r²SCAN+rVV10 run on Ta4Mo2C3 [P3m1] finished: cell volume per atom = 13 Å^3/atom
MACE-MPA-0 (machine-learned potential) run on Sc4HfCd5 [P4/mmm] finished: cell volume per atom = 22 Å^3/atom
DFT (PBEsol) run on Mn4FePtNi4 [P4mm], +0.8% biaxial strain in the (001) plane finished: cell volume per atom = 12 Å^3/atom
hybrid DFT (HSE06) run on ordered Cu4Sn0.5Ge0.5 [P422], +0.5% uniaxial strain along [110] finished: cell volume per atom = 15 Å^3/atom